| crystal | symmetry | theory | result |
|---|---|---|---|
| monoclinic Ba5Zr2N6 | C2/c | r2SCAN | mean Bader basin volume V_Bader of Ba 29.1 Å^3; mean Bader basin volume V_Bader of Zr 13.7 Å^3; mean Bader basin volume V_Bader of N 22.4 Å^3 |
| orthorhombic CuScTiS4 | Imma | r2SCAN | mean Bader basin volume V_Bader of Cu 13.8 Å^3; mean Bader basin volume V_Bader of Sc 9.8 Å^3; mean Bader basin volume V_Bader of Ti 9.0 Å^3; mean Bader basin volume V_Bader of S 24.9 Å^3 |